{"compound": "Zr3AlS", "space_group": "Cmcm", "system": "neutral Al-on-Zr antisite (15-fold site), 30-atom cell, from the pure elements", "method": "DFT-PBEsol", "E_f [eV]": 1.78}